Computed values

Q: What does HSE06 ΔSCF on r2SCAN+rVV10 geometries give for a surface Hf atom (bonded to 4 O and 2 H; 0.8 Å below the adsorbate-free surface's top heavy atom) beside reacted SiHMe3 (split into C3H9Si (on Hf and O) and H (on Hf)) on bare monoclinic HfO2(001) (coverage 0.95 per nm²) (remark: its lab check passed, but had no case like this; the surface is metastable, as it has a lower form; its calibration, in a metal, may not carry over; other products may be lower; less sure for a transition metal in a compound)?
A: The core-level Hf 4f7/2 binding energy (from the vacuum level of the adsorbate-free surface, calibrated to one measured line) is 22.09 eV.